* pristine (1̄11) facet of m-HfO₂, surface Hf atom (bonded to 6 O, and to Cl of the adsorbate; 1.3 Å below the adsorbate-free surface's top heavy atom; one of 4 alike) beside reacted PCl3 (split into Cl2P (on Hf and O) and Cl (on Hf)), areal coverage of 0.76 per square nanometer: HSE06 ΔSCF on r2SCAN+rVV10 geometries (remark: its lab check passed, but had no case like this; its calibration, in a metal, may not carry over; other products may be lower; less sure for a transition metal in a compound) Hf 4f7/2 core ionization energy (relative to the vacuum level of the surface with no adsorbate, calibrated using one experimental peak) 21.68 eV